Simulation summary

Within EAM (force field), Ta6Mo (space group I4/mmm) (-4.5% biaxial strain in the (110) plane) is found to have a V/N of 17 A^3/atom.
Within DD-PBE0, Rb2NaLaF6 (space group I4/m) is found to have a calculated minimum direct band gap of 11.74 eV.